Simulation summary

PtTi2 in No. 139 by DFT-r2SCAN -> lattice parameter a 3.146 Å, lattice parameter c 9.615 Å, crystallographic density Dx 10.15 g/cm3, avg. NN distance rNN 2.726 Å, closest atom–atom distance 2.726 Å
ordered InSe0.5S0.5 in No. 156, As_Se (site 2 of 3), on 1 of 9 sublattice sites by r²SCAN+D3(BJ) -> lattice parameter a 3.971 Å, lattice parameter c 24.55 Å, average of the 3 shortest interatomic distances from the doping site 2.571 Å, change in cell volume per atom 0.018 %